W<sub>2</sub>NbS<sub>3</sub>Te<sub>2</sub>Se in No. 8 by MACE-MPA-0 (machine-learned potential) (remark: doubtful: it includes the strain energy of another functional's geometry) -> excess enthalpy over a mechanical mixture of Cm NbW<sub>2</sub>S<sub>3</sub>Te<sub>3</sub> and Cm NbW<sub>2</sub>S<sub>3</sub>Se<sub>3</sub> 11.81 meV/atom